Calculated properties

1. tungsten carbide (P6̄m2, no. 187), freestanding (101̄0) thin film (t = 1.26 nm), 10 atomic layers, unlike faces with the top one C-terminated, in a competing spin state with moments of up to 0.2 μB that sum to 0.11 μB: DFT (r2SCAN) (remark: magnetic here, unlike the bulk, perhaps spuriously; functionals differ widely on its moments) energy per 10-atom cell relative to the spin state with moments of up to 0.2 μB summing to 0.21 μB -0.001 eV